an m-ZrO2 (010) slab in vacuum (P21/c, 6 cation layers) (after adsorption of 2 NH3 per 27 Å² on each of the two surfaces) was studied in PBEsol on r2SCAN+rVV10 geometries (remark: not checked against measurements; sensitive to the arrangement of H), where its absolute difference in E_vac between the top and bottom surfaces equals 0.01 eV.
a free-standing (001) film of 6 cation layers cut from tetragonal (P42/nmc) HfO2 (indexed on a 3.6 × 3.6 × 5.2 Å cell, with 1 H2O taken up on each face per 25 Å² cell) was studied in r2SCAN+rVV10 (remark: not checked against measurements; the film left that phase as it relaxed, and what it became depends on the search; sensitive to the arrangement of H), where its absolute difference in E_vac between the top and bottom surfaces equals 0.00 eV.
Within r2SCAN+rVV10, an m-Hf0.5Zr0.5O2 (-111) slab in vacuum (P21/c, 5 cation layers) (cations ordered in alternating Hf and Zr planes, 3 HCl per surface, in-plane cell area 44 Å²) (remark: not checked against measurements; sensitive to the arrangement of H) is found to have an absolute difference in E_vac between the top and bottom surfaces of 0.00 eV and a ΔIP vs. bare film (bulk VBM reference, mean of both surfaces) of 1.53 eV.